First-principles data

Q: What does PBE+D3(BJ) give for WMoTa2S8 (P3m1) (2 GPa)?
A: The DOS within ~0.4 eV of E_F is 0.316 states/eV per atom.